Rh2P in Fm-3m; r2SCAN+rVV10; net spin moment: 0.00 μB per atom
(001)-oriented α-ZrNBr surface; HSE06, with the vacuum from r2SCAN+rVV10; ionization energy (HSE06): 7.14 eV; E_vac − E_CBM (HSE06, most stable face): 4.26 eV